Q: What does ωB97M-V//r²SCAN+rVV10 give for the reaction O-H* + Hf(MeCp)2Me(OMe) → O-Hf(MeCp)2(OMe)* + CH4 (Hf(MeCp)2Me(OMe) = methoxo(methyl)bis(methylcyclopentadienyl)hafnium) at a full inhibitor layer of trimethoxy(propyl)silane (bound by Si(nPr)(OMe)3 + H* → SiC5H13O2* + CH4O; 2.8 per nm²), less one molecule per cell, on OH-terminated amorphous SiO2 (4.1 OH nm⁻²) (1.45 nm² supercell) (remark: not checked against measurements; an unconfirmed saddle; one patch of a glass that a learned potential made; the slab has a lower form)?
A: The transition-state energy (relative to the separated reactants) is 0.15 eV, the activation barrier (from the adsorbed state) is 1.17 eV and the shift of the transition-state energy by the inhibitor (inhibited less uninhibited surface, each at its best site) is 0.76 eV.

Q: What does rev-vdW-DF2//r²SCAN+rVV10 give for the reaction O-H* + MoO2Cl2 → O-MoO2Cl* + HCl at a full inhibitor layer of ethanethiol (bound by EtSH + OH* → C2H5S* + H2O; 4.5 per nm²) on OH-terminated amorphous Al2O3 (7.2 OH nm⁻²) (1.11 nm² supercell) (remark: not checked against measurements; an unconfirmed saddle; one patch of a glass that a learned potential made; the slab has a lower form)?
A: The transition-state energy (relative to the separated reactants) is 0.61 eV and the activation barrier (from the adsorbed state) is 1.44 eV.

Task: estimate the optB88-vdW//r²SCAN+rVV10 result for the reaction [C6H5N]H* + Hf(NMe2)4 → [C6H5N]Hf(NMe2)3* + HNMe2 (Hf(NMe2)4 = tetrakis(dimethylamido)hafnium) at a full inhibitor layer of aniline (bound by aniline + OH* → C6H6N* + H2O; 2.7 per nm²), less one molecule per cell, on OH-terminated amorphous TiO2 (4.1 OH nm⁻²) (1.46 nm² supercell) (remark: not checked against measurements; one patch of a glass that a learned potential made).
Answer: transition-state energy (relative to the separated reactants) -0.86 eV, activation barrier (from the adsorbed state) 1.57 eV, reaction energy (from the separated reactants to the adsorbed products) -1.65 eV and reaction energy (from the separated reactants to the separated products) -1.03 eV

Task: estimate the ωB97M-V//r²SCAN+rVV10 result for the reaction Mo(CO)6 → Mo(CO)5* + CO at a full inhibitor layer of acetylacetone (enol) (bound by Hacac + NH2* → C5H7O2* + NH3; 3.4 per nm²), less one molecule per cell, on a-Si3N4 slab terminated by NH2 (4.3 nm⁻²) and NH (4.3 nm⁻²) (1.16 nm² supercell) (remark: not checked against measurements; from a constrained structure, not a true saddle; its edge-sharing tetrahedra may be unusually reactive; one patch of a glass that a learned potential made; the slab has a lower form).
Answer: transition-state energy (relative to the separated reactants) 1.17 eV, activation barrier (from the adsorbed state) 1.89 eV and shift of the transition-state energy by the inhibitor (inhibited less uninhibited surface, each at its best site) 0.60 eV

Task: estimate the optB88-vdW//r²SCAN+rVV10 result for the reaction [C5H4N]* + Ru(PhEt)(Et-chd) → [C5H4N]Ru(PhEt)* + Et-chd (Ru(PhEt)(Et-chd) = (1-ethyl-1,4-cyclohexadiene)(ethylbenzene)ruthenium) at a full inhibitor layer of pyridine (bound by pyridine → C5H4N* + ½ H2; 4.5 per nm²) on bare TiN(100) (1.78 nm² cell) (remark: not checked against measurements; from a constrained structure, not a true saddle).
Answer: transition-state energy (relative to the separated reactants) 5.35 eV

Task: estimate the rev-vdW-DF2//r²SCAN+rVV10 result for the reaction O-H* + HfCl4 → O-HfCl3* + HCl at a full inhibitor layer of benzenethiol (bound by PhSH + OH* → C6H5S* + H2O; 4.2 per nm²) on amorphous HfO2 with 6.7 OH per nm² (1.19 nm² cell) (remark: not checked against measurements; from a constrained structure, not a true saddle; one patch of a glass that a learned potential made; other bonds change too).
Answer: transition-state energy (relative to the separated reactants) 1.51 eV, activation barrier (from the adsorbed state) 1.81 eV and shift of the transition-state energy by the inhibitor (inhibited less uninhibited surface, each at its best site) 2.82 eV

Task: estimate the RPBE//r²SCAN+rVV10 result for the reaction Mo(MeCp)(CO)2(NO) → Mo(MeCp)(CO)(NO)* + CO* (Mo(MeCp)(CO)2(NO) = dicarbonyl(methylcyclopentadienyl)(nitrosyl)molybdenum) on W (110), bare (1.13 nm² supercell) (remark: r2SCAN+rVV10 missed its lab check on barriers).
Answer: transition-state energy (relative to the separated reactants) -3.15 eV

Task: estimate the optB88-vdW//r²SCAN+rVV10 result for the reaction CoCp(CO)2 → Co(C5H5)(CO)* + CO* (CoCp(CO)2 = dicarbonyl(cyclopentadienyl)cobalt) at a full inhibitor layer of aniline (bound by aniline → C6H6N* + ½ H2; 1.9 per nm²) on Ru (0001), bare (1.57 nm² supercell) (remark: not checked against measurements; its electronic state is in doubt).
Answer: transition-state energy (relative to the separated reactants) -2.34 eV and activation barrier (from the adsorbed state) 0.28 eV

Q: What does r²SCAN+rVV10 give for the reaction [C4H9S]* + HfCp2Cl2 → Cl* + [C4H9S]Hf(C5H5)2Cl (HfCp2Cl2 = dichlorobis(cyclopentadienyl)hafnium) at a full inhibitor layer of butanethiol (bound by BuSH → C4H9S* + ½ H2; 6.1 per nm²), less one molecule per cell, on Cu (111), bare (1.48 nm² supercell) (remark: not checked against measurements; an inhibitor lifts off the surface, over an unknown barrier; from a constrained structure, not a true saddle)?
A: The transition-state energy (relative to the separated reactants) is 2.63 eV and the activation barrier (from the adsorbed state) is 3.26 eV.